ZrYNO<sub>2</sub> (Pmma, #51); PBE; electron band mass 0.43 m_e
AlGa<sub>4</sub>P<sub>5</sub> (I-4m2, #119); PBEsol (remark: doubtful); electron band mass 0.36 m_e
Al<sub>2</sub>AsSb (F-43m, #216), -1.5% biaxial strain in (001), no Poisson relaxation; MACE-MPA-0 (machine-learned potential); E<sub>strain</sub> 5.154 meV per atom; average of the two in-plane principal stresses (tension taken as positive) -2.170 GPa
As2Se3, sheet, +1.6% uniaxial strain along a shortest lattice vector; PBEsol; computed smallest valence-to-conduction band gap at the same k-point 1.728 eV
Ni<sub>2</sub>PdCoFe<sub>6</sub> (P4mm, #99), under uniaxial strain of -3% in the [100] direction; PET-OMat-S (machine-learned potential); E<sub>strain</sub> 4.029 meV per atom; applied uniaxial stress (σ > 0 for tension) -3.646 GPa
AgNbS3 (R3c); PBEsol; average volume per atom 19.6 A^3/atom
Sb<sub>2</sub>Te (P4/nmm, #129); LDA; average volume per atom 28.5 A^3/atom
MoTe<sub>4</sub>Br, ultrathin sheet, +2% in-plane uniaxial strain perpendicular to the shortest lattice vector, other dimensions fixed; r2SCAN; E<sub>strain</sub> 0.494 meV per atom; uniaxial stress (tension positive) 0.220 N/m
SRO (Cmcm, #63); LDA (remark: doubtful: it includes the strain energy of another functional's geometry); formation energy -2.19 eV per atom
Al<sub>2</sub>In<sub>3</sub>P<sub>5</sub> (R3m, #160); GFN1-xTB (tight binding) (remark: without LO-TO splitting); highest-frequency Γ mode without LO–TO splitting 390 cm⁻¹
Mo<sub>2</sub>Ti<sub>4</sub>BN (P-3m1, #164); PET-OMat-S (machine-learned potential); frequency of the lowest Γ-point optical mode (negative values denote imaginary frequencies) -72.49 cm⁻¹
YLa<sub>3</sub>O<sub>6</sub> (Pm, #6), (001) biaxial strain, ε = -0.5%; PBEsol; average volume per atom 15.2 A^3/atom